PW6B95-D3(BJ)//ωB97X-D3(BJ) gives the gas-phase ligand exchange In(CH3)3 + SiH2Cl2 → InH(CH3)2 + SiHCl2CH3 (remark: not checked against measurements) an enthalpy of reaction at 298 K of -38.7 kJ/mol.
ωB97M-V//ωB97X-D3(BJ) gives gaseous P(vinyl)2 (name: divinylphosphorus) a P 3p component of the MO hosting the attached electron after geometry relaxation of the anion of 60 %, a C 2p component of the MO hosting the attached electron after geometry relaxation of the anion of 39 % and an RMS radius of the excess-electron orbital in the relaxed anion of 2.3 Å.
HISS gives Hf_In + H near the interface of amorphous HfO₂ on amorphous In₂O₃ (3.0 Å into the amorphous In2O3 from interface 1) (remark: one site in one model; includes a wider rearrangement of the stack; not checked against measurements) a passivation energy with respect to molecular H₂ for E_F at midgap of amorphous In₂O₃ (exothermic < 0) of -2.72 eV.
scalar-relativistic r²SCAN gives an isolated pair of neutral Pd and Cd atoms (lowest electronic state found) a HOMO energy at 0.35 Å of -4.50 eV, a HOMO energy at 0.4 Å of -5.21 eV, a HOMO energy at 0.45 Å of -4.50 eV, a HOMO energy at 0.5 Å of -5.34 eV, a HOMO energy at 0.6 Å of -5.06 eV and a HOMO energy at 0.7 Å of -5.51 eV.
LAK on r²SCAN geometries predicts that an O atom (bonded to 2 In and 2 Ga; 3.59 Å from the defect) at interstitial H (charge -1; as H on metal; nearest metals Ga at 1.7 Å, Ga at 1.8 Å, In at 2.7 Å, Zn at 3.0 Å and Ga at 3.3 Å) in amorphous indium gallium zinc oxide with an atomic ratio of In:Ga:Zn = 2:1:2 (remark: such values missed their lab check; a learned potential made the glass; usually not the lowest form at this charge; the sign means little, as η is near 1) has a C_Q (e²qQ/h) of ¹⁷O of 1.94 MHz.
PBEsol on HSE06 geometries gives a P–O defect pair (P_Si–O_N) in β-N₄Si₃ (space group P6₃/m) (charge -1, spin 1/2, on the N site with 3 Si at a mean 1.73 Å, about C1 symmetry, nucleus: Si with 4 N at 1.73 to 1.76 Å, 2.99 Å from the atom with the most spin) (remark: this charge is never the stable one) a net spin within the atom's Voronoi cell of 0.009 electrons.
DFT (PBEsol) predicts that V grown pseudomorphically on Al(100) (remark: the same calculation in r2SCAN+rVV10 missed its lab check on wetting) has a ΔE per atom for adding monolayer 1 from unstrained bulk metal (< 0 for wetting) of 0.99 eV, a surface energy change Δγ at 1 ML, with the film metal referenced to its bulk of 1.96 J/m^2 and a first-monolayer subsurface energy relative to the surface overlayer, per atom (negative if burial is favoured) of -1.10 eV.
HSE06-D3(BJ) on r²SCAN+rVV10 geometries gives bilayer SnSe₂ in antiparallel alignment as it slides from the AbC AcB to the AbC BaC configuration (at -2% biaxial strain, sites lettered from the bottom, anions in capitals) (remark: not checked against measurements) a change in the vacuum-to-vacuum electric potential difference, top minus bottom of -18.2 mV and a 2D ferroelectric polarization (half the magnitude of the out-of-plane dipole change per area on switching) of 0.080 pC/m.
LAK on r²SCAN geometries predicts that an H atom (neighbours In at 2.23 Å (which has 5 O); nearest O at 1.76 and 2.51 Å; H at 2.27 Å) at an O vacancy holding two H (charge +1; as two H on metals; the missing O was bonded to 2 In, 1 Ga and 1 Zn; nearest metals Ga at 1.7 Å, Zn at 2.0 Å, In at 2.6 Å, In at 2.9 Å and Ga at 3.1 Å) in amorphous InGaZnO₄ with a low mass density of 5.53 g cm⁻³ (remark: a learned potential made the glass; the structure isn't a minimum in HSE06; this form is never the stable one in HSE06) has a ¹H isotropic hyperfine coupling constant of 907 MHz, a principal ¹H hyperfine coupling constant of least magnitude of 901 MHz, a ¹H hyperfine coupling tensor principal component (intermediate in magnitude) of 910 MHz and a largest-magnitude principal value of the ¹H hyperfine tensor of 911 MHz.
DFT (PBEsol) gives Mg at the Σ13 (431)[-111] symmetric tilt grain boundary in bcc Mo (one solute atom per 1.01 nm²) (remark: the same calculation in r2SCAN missed its lab check) a segregation energy at the most stable site, relative to a substitutional site in bulk Mo (negative = favorable segregation) of -0.42 eV.
PBEsol + Landauer transport gives the (11-20) twin boundary in WC-type TaN (remark: the same calculation in r2SCAN missed its lab check on pure metals' clean boundaries; sensitive to the cell, as the crystal has few channels) an areal resistance of 111 fΩ m², a mean electron reflection probability of 83.4 % and a G/A (Landauer) of 0.007543 ×10¹⁵ S/m².
r2SCAN meta-GGA predicts that Cu vacancy in Cu2Al3 (space group P-3m1) has a ΔV_rel, 180-site supercell of -5.8 Å³ and a shortest vacancy–Al distance of 2.35 Å.
optB88-vdW//r²SCAN+rVV10 predicts that trichloro(cyclopentadienyl)hafnium adsorbed on non-crystalline Al₂O₃ with 7.2 surface OH groups per square nanometer (1.11 nm² cell) (remark: not checked against measurements; includes a surface proton's move; one patch of a glass that a learned potential made; the slab has a lower form) has an energy change on adsorption of the intact molecule (negative if bound) of -1.84 eV.
HISS gives interstitial H near the interface of SiO2 on Si(001) under 1.5% biaxial tension (0.4 Å into the amorphous SiO2 from interface 1, bonded to 1 Si at charge +1, bonded to 1 H at charge -1) (remark: one site in one model; shallow levels aren't counted; includes a wider rearrangement of the stack) a thermodynamically stable charge state across the entire band gap of Si of 1 e.
r²SCAN+rVV10 gives a free-standing (110) film of 12 cation layers cut from anatase (I41/amd) TiO2 (with 1 H2O taken up on each face per 25 Å² cell) (remark: not checked against measurements) a tensile surface stress along the 5.34 Å in-plane lattice vector (compression negative) of -0.97 N/m, a surface stress component perpendicular to the 5.34 Å axis (positive in tension) of -0.43 N/m and an absolute shear surface stress along the 5.34 Å lattice vector of 1.12 N/m.
r2SCAN meta-GGA gives ScRu3C (space group Pm-3m) (r2SCAN structure) a ρλ at constant λ of 13.0 ×10⁻¹⁶ Ω m².
one-shot HSE06 on r²SCAN+rVV10 orbitals and geometries predicts that a slab model of the antipolar orthorhombic Pbca HfO₂ (001) surface (free-standing, 4 cation layers) (indexed on a 10.0 × 5.2 × 5.0 Å cell, bare) (remark: not checked against measurements) has a surface formation energy (mean of both faces) of 1.75 J/m^2, an energy measured from that of the bulk P21/c monoclinic structure of 766.2 meV per cation and a bulk energy difference ΔE, parent phase minus monoclinic (P21/c) phase of 56.9 meV per cation.
r2SCAN meta-GGA predicts that a freestanding [110]-oriented nanowire, 0.97 nm in diameter, of Ir (space group Fm3̄m) (14 atoms per repeat) has a proportion of bulk bonds up to 3.27 Å long missing from the unrelaxed as-cut structure of 25 % and a fraction of undercoordinated atoms in the ideal bulk-cut structure of 71 %.
HISS predicts that vacant N site near the boundary between Al₂O₃ and GaN(0001) (1.5 Å into the GaN from interface 1, the Ga face, (0001), of GaN against Al2O3) (remark: one site in one model; one charge is only metastable; the defect moves or rebonds away from this site; includes a wider rearrangement of the stack; the same calculation in HSE06 missed its lab check) has an E(+1/0) − E_V, with E_V of GaN of 4.55 eV.
transition-state theory on r²SCAN+rVV10 (no better than guessing on published processes) gives the initial uptake of bis(tert-butylimido)bis(dimethylamido)molybdenum after the inhibitor aniline (100 Pa; a full layer wherever it stays) on pristine Mo(110) compared with an amorphous Si₃N₄ surface carrying 4.3 NH₂ and 4.3 NH groups per nm² (precursor at 10 Pa) (remark: this method missed its lab check on sticking probabilities; first steps on ideal surfaces, not a film's selectivity; one patch of a glass that a learned potential made; the slab has a lower form; this approach missed its lab check on selectivity; uptake on Mo(110) is rough) a decadic logarithm of the uptake rate ratio r(Mo(110))/r(Si₃N₄) at 150 °C of -12.8, a decadic logarithm of the uptake rate ratio r(Mo(110))/r(Si₃N₄) at 250 °C of -10.6 and a decadic logarithm of the uptake rate ratio r(Mo(110))/r(Si₃N₄) at 350 °C of -9.1.
PBEsol on rescaled r²SCAN geometries (VASP) predicts that the Sb vacancy at the intrinsic stacking fault on (111) in AlSb (space group F-43m) (charge +1, relative to its site in the bulk on the polar fault's lower-energy side) (remark: not checked against measurements; the reference site may not be converged; a lower structure may be missing; uncertain by about 0.005 eV from the potential step across the fault) has a relative energy of the site in a hexagonally stacked layer 0.5 Å from the fault centre towards the anion-terminated face of -0.074 eV and a segregation energy in a hexagonally stacked layer 3.1 Å from the fault centre towards the cation face of -0.119 eV.
DD-RSH-CAM gives Mo on Y's site in cubic Y2O3 (space group Ia-3) (on the 8a site with 6 O neighbours at a mean 2.28 Å) (remark: the carriers may be the host's own; a charge may not be stable) a lowest thermodynamically stable charge state of -1 e.
transition-state theory on rev-vdW-DF2//r²SCAN+rVV10 gives the reaction C8H11O2Si* + H* → C6H6 + C2H6O2Si* at a full inhibitor layer of trimethoxy(phenyl)silane (bound by SiPh(OMe)3 + H* → SiC8H11O2* + CH4O; 2.1 per nm²) on amorphous SiO2 with 4.1 OH per nm² (1.45 nm² cell) (remark: r2SCAN+rVV10 missed its lab check on layers' densities and losses; one patch of a glass that a learned potential made; the slab has a lower form) an Arrhenius activation energy of the forward reaction at 250 °C of 1.66 eV, a base-10 logarithm of the forward rate constant in s⁻¹ at 250 °C of -3.5, a log10 of the rate constant of the reverse reaction in s⁻¹ at 250 °C of -13.0, a −k_B d ln k_des/d(1/T) of the gaseous product at 250 °C of 0.32 eV and a decadic logarithm of the rate constant for release of the gaseous product from the surface in s⁻¹ at 250 °C of 11.8.
r²SCAN+rVV10 gives a substrate-free Hf₀.₅Zr₀.₅O₂ film 8 cation layers thick, cut parallel to the (112) plane of the tetragonal P42/nmc crystal (indexed on a 3.6 × 3.6 × 5.2 Å cell, Hf and Zr in alternate planes, with 2 × (O replaced by 2 F) on each face per 37 Å² cell) (remark: not checked against measurements) an average bond length d of surface F atoms with 1 cation neighbor of 1.89 Å, a mean Bader charge on surface fluorine atoms coordinated to 1 cation of -0.67 e, a ⟨d_M–F⟩ for surface μ_2-F of 2.15 Å, an average Bader charge of 2-fold coordinated surface F of -0.76 e, a ⟨d_M–O⟩ for surface μ_3-O of 2.06 Å and an average Bader charge of 3-fold coordinated surface O of -1.30 e.
HISS predicts that an O vacancy near the interface of amorphous Al₂O₃ on the (001) surface of bixbyite In₂O₃ (5.2 Å into the amorphous Al2O3 from interface 1, total charge 0, reaction: the O vacancy + H2 → 2 H on its cations) (remark: one path at one site in one model; not checked against measurements) has an activation energy of the forward reaction of 0.78 eV, an E_a,rev of 2.44 eV and a reaction energy (negative = exothermic) of -1.66 eV.
transition-state theory on optB88-vdW//r²SCAN+rVV10 (no better than guessing on published processes) gives the initial uptake of bis(tert-butylimido)bis(dimethylamido)molybdenum after the inhibitor bis(dimethylamino)dimethylsilane (100 Pa; a full layer wherever it stays) on clean TiN(100) versus amorphous Al₂O₃ with a surface OH density of 7.2 per nm² (precursor at 10 Pa) (remark: r2SCAN+rVV10 missed its lab check on sticking probabilities; first steps on ideal surfaces, not a film's selectivity; one patch of a glass that a learned potential made; the limits are for a further step that takes 1 s or no time; the slab has a lower form; this approach missed its lab check on selectivity; uptake on TiN(100) may be too low) a lower limit of log10 of the uptake rate on TiN(100) over that on Al₂O₃ at 150 °C of -5.8 and an upper limit of the common logarithm of the ratio of the uptake rate on the (100) surface of TiN to that on Al₂O₃ at 150 °C of -2.0.
r²SCAN with spin–orbit coupling + Boltzmann transport with a constant relaxation time gives Ga₂La₃Ni₄ (space group C2/m) (r2SCAN structure, axes b < c < a) (remark: the same calculation in r2SCAN missed its lab check on Hall coefficients for a constant mean free path) a directionally averaged low-field Hall coefficient R_0 at T = 295 K of 1.37 ×10⁻¹⁰ m³/C.
r²SCAN+rVV10 gives orthorhombic Pca2_1 HfO₂ with Y and Si on 12.5% and 6.25% of the cation sites and compensating V_O on 3.12% of the O sites (stress-free, one quasi-random Hf26Y4Si2O62 cell, lowest unconstrained path found for polarization reversal in 32 formula units) (remark: not checked against measurements; the polar phase is strongly distorted) an activation barrier for ferroelectric switching of 112.3 meV per formula unit.
B3LYP-D4/C-PCM with 12 explicit outer waters predicts that [Co(SO₄)₂(H₂O)₄]2− in water (octahedral, quartet, ligand bound by 2 sulfuryl O; ligand, in any protonation state: sulfate) has a mean bond length from Co to the ligand's sulfuryl O of 2.104 Å, an average Co–OH₂ bond length of 2.148 Å, a count of donated hydrogen bonds to outer-sphere water of 4 and a number of hydrogen bonds accepted from outer-sphere water molecules of 10.
r²SCAN+rVV10 on rescaled rev-vdW-DF2 geometries gives B in place of one Ta atom 2.2 Å below the Ta(110) surface (remark: the same calculation in rev-vdW-DF2 missed its lab check on pure metals; a host atom moved far off its site) a ΔE_sub (B from BH₃(g) − 3/2 H₂(g), Ta to Ta(s)) of 0.08 eV and an E_segr from a like site at 4.6 Å depth to this site (negative if exothermic) of -0.69 eV.
r²SCAN on HSE06 geometries gives Si on the N site in GaN (charge 0, spin 1/2, about C1 symmetry) a total spin-up minus spin-down population of the Ga atoms of 0.23 electrons, a total spin-up minus spin-down population of the N atoms of 0.39 electrons and a total spin-up minus spin-down population of the Si atoms of 0.39 electrons.
HISS predicts that near-interface oxygen vacancy in a-HfO₂/a-InGa₃Zn₂O₈ (0.2 Å into the amorphous HfO2 from interface 1, total charge +2, reaction: H in the O vacancy + H on a nearby anion → the vacancy + H2) (remark: one path at one site in one model; an end point may not be fully relaxed; the reactants have a lower arrangement; the products have a lower arrangement; not checked against measurements) has a reaction energy (negative = exothermic) of -0.22 eV.